Computed values

With r²SCAN+rVV10, we obtain for the (211) surface of Mo3Al2C (P4132) a surface formation energy of 2.57 J/m2.
Calculations on the (010) surface of Ag5SiO4 (Pnnm) with r2SCAN yield a surface formation energy of 0.59 J/m2.
With r2SCAN, we obtain for Sc₃Cu₄Si₄(001) (Immm) a surface formation energy of 1.83 J/m2.
With r²SCAN+rVV10, we obtain for the (001) surface of CsBaI3 (Cmcm) a surface formation energy of 0.24 J/m2.
With r2SCAN, we obtain for La₂MgRh₄Ge₃(113) (P4̄m2) a surface formation energy of 1.27 J/m2.
With r2SCAN, we obtain for La₁₇TmSc₆O₃₆(001) (P1) a surface formation energy of 1.05 J/m2.
With r2SCAN, we obtain for the (11-1) surface of Nb5Mo5Si6 (Cm) a surface formation energy of 2.26 J/m2.
With r²SCAN+rVV10, we obtain for GdAg₃Br₆(131) (C2) a surface formation energy of 0.32 J/m2.
With PBEsol, we obtain for Y₂Zr₂N₃(311̄) (C2/m) a surface formation energy of 1.37 J/m2.
Calculations on ZnGaAlSe₄(103) (I4̄) with r2SCAN yield a surface formation energy of 0.56 J/m2.
Calculations on TlUF₆(110) (Fm3̄m) with r²SCAN+rVV10 (remark: perhaps lowered by a distortion) yield a surface formation energy of 0.12 J/m2.
Calculations on the (100) surface of Cs2NaInF6 (Fm-3m) with r2SCAN yield a surface formation energy of 0.41 J/m2.
Calculations on NiZnGa₄(100) (I4/mcm) (spin polarisation off) with RPBE yield a surface formation energy of 0.67 J/m2.
Calculations on the (221) surface of Mn3Pt5 (Cmmm) with r2SCAN yield a surface formation energy of 1.78 J/m2.
Calculations on the (101) surface of Y12Cu5In (Immm) with PBEsol yield a surface formation energy of 1.18 J/m2.
Calculations on Y₃SnSe₂(101̄) (C2/c) with r2SCAN yield a surface formation energy of 0.59 J/m2.
Calculations on the (311) surface of zincochromite (ZnCr₂O₄) with r²SCAN+U (remark: may be polar) yield a surface formation energy of 1.96 J/m2.
Calculations on Cu3Au-type Zr₃In(211) with r2SCAN yield a surface formation energy of 1.83 J/m2.
With r2SCAN, we obtain for MoPd₂(013) (Immm) a surface formation energy of 2.25 J/m2.
Calculations on the (210) surface of aragonite CaCO3 (Pnma) with r²SCAN+rVV10 yield a surface formation energy of 0.71 J/m2. In the lab, CaCO3 (R-3c) shows a surface energy of 0.23 J/m² (single crystal, solid-vapour).
With r2SCAN, we obtain for Mn₁₃Fe₂(100) (P1̄) a surface formation energy of 1.93 J/m2.
Calculations on the (01-11) surface of Fe7Ni2 (P-3m1) with r2SCAN yield a surface formation energy of 2.51 J/m2.
With r²SCAN+rVV10, we obtain for the (22-1) surface of CoGa15Bi8P8 (C2) a surface formation energy of 0.73 J/m2.
Calculations on the (01-12) surface of Ti2FeCoSb2 (R3m) with r2SCAN yield a surface formation energy of 1.72 J/m2.